Computed values

Q: What does PBE give for monoclinic PdPt3GeSi3 in Pm, monoclinic?
A: The electronic density of states near the Fermi level (within about 0.2 eV) is 0.243 states/eV per atom.

Q: What does LDA give for TiTaGe2Si2 in C2?
A: The electronic density of states near the Fermi level (within about 0.2 eV) is 0.285 states/eV per atom.

Task: estimate the PBEsol result for BaSrNbTiO6 in P4mm.
Answer: electronic density of states near the Fermi level (within about 0.2 eV) 0.196 states/eV per atom

Q: What does PBEsol give for D022 TaNi3 in I4/mmm?
A: The electronic density of states near the Fermi level (within about 0.2 eV) is 0.371 states/eV per atom, the mean Fermi speed is 4.430 10⁵ m/s, the unscreened plasma energy averaged over polarisation directions is 4.305 eV, the basal-plane Drude plasma energy ħω_p is 4.541 eV, the bare c-axis plasma frequency ω_p,c is 3.788 eV and the direction-averaged ρλ is 13.21 10⁻¹⁶ Ω m².

Task: estimate the PBE result for hexagonal AlTi4GeC2 in P-6m2, hexagonal (biaxially strained by -1.2% in the (0001) plane).
Answer: electronic density of states near the Fermi level (within about 0.2 eV) 0.407 states/eV per atom, strain energy 4.360 meV/atom and average in-plane normal stress (+ tensile, − compressive) -4.133 GPa

Task: estimate the rev-vdW-DF2 result for FeSe in P4/nmm (+3% uniaxial strain along [110]) (remark: doubtful).
Answer: electronic density of states near the Fermi level (within about 0.2 eV) 0.724 states/eV per atom, mean Fermi speed 2.455 10⁵ m/s, strain energy 6.890 meV/atom and σ (uniaxial, tension positive) 3.998 GPa

Task: estimate the WC result for monoclinic ZnAgCa in C2/m, monoclinic ((001)-plane biaxial strain: +1.5%, cell clamped out of plane).
Answer: electronic density of states near the Fermi level (within about 0.2 eV) 0.552 states/eV per atom, strain energy 4.499 meV/atom and average in-plane normal stress (+ tensile, − compressive) 2.141 GPa

Q: What does r2SCAN give for ZrTa2WC4 in Cmmm (+1% biaxial strain in the (010) plane)?
A: The electronic density of states near the Fermi level (within about 0.2 eV) is 0.292 states/eV per atom.

Q: What does PBEsol+D3(BJ) give for orthorhombic Ga4N3Sb in Amm2, orthorhombic (remark: doubtful)?
A: The electronic density of states near the Fermi level (within about 0.2 eV) is 0.158 states/eV per atom.

Task: estimate the WC result for hexagonal Co3Ir in P-6m2, hexagonal (biaxially strained by +2% in the (0001) plane).
Answer: electronic density of states near the Fermi level (within about 0.2 eV) 1.322 states/eV per atom, mean Fermi speed 2.529 10⁵ m/s, degree of spin polarisation around E_F 0.85 % and largest local spin magnetic moment μ_spin 1.712 Bohr magnetons

Q: What does revTPSS give for HfRuMoN3 in I4mm?
A: The electronic density of states near the Fermi level (within about 0.2 eV) is 0.714 states/eV per atom.

Q: What does LDA give for Fe2CoNiB2 in Fmm2 (+2.25% biaxial strain in the (001) plane)?
A: The electronic density of states near the Fermi level (within about 0.2 eV) is 1.097 states/eV per atom, the degree of spin polarisation around E_F is -34.65 %, the largest local spin magnetic moment μ_spin is 1.456 Bohr magnetons and the average in-plane normal stress (+ tensile, − compressive) is 8.496 GPa.